Computed values

EAM (force field) gives TiCo4Pt (space group F-43m, no. 216) a bulk modulus of 205 GPa.
DFT (PBEsol) gives Ag2AuGaF6 (space group C2/m) a lowest optical phonon at the zone centre (negative if imaginary) of 60.74 cm⁻¹.
r2SCAN meta-GGA gives TeSe2 (space group R-3m, no. 166) (+1% uniaxial strain along [1-100]) a computed band gap of 0.22 eV.
BEEF-vdW predicts that SnMo3Se2Te6 (space group P3m1, no. 156) has a volume of 27.2 Å³ per atom.
BEEF-vdW predicts that YWO4 (space group Cmmm) (remark: without LO-TO splitting) has a top optical phonon of 776 cm⁻¹.
DFT-LDA predicts that MnFe2Rh (space group I4/mmm, no. 139) has a computed band gap of 0.00 eV.
BEEF-vdW gives wurtzite magnesium selenide (space group P6_3mc, no. 186) (+1.5% biaxial strain in the (11-20) plane, other dimensions held) a computed band gap of 2.56 eV. Measurements on unstrained MgSe (zinc blende, F-43m) find a band gap of 4.05 eV (300 K).
r2SCAN meta-GGA predicts that W2MoSnC4 (space group P3m1) (remark: without LO-TO splitting) has a top optical phonon of 726 cm⁻¹.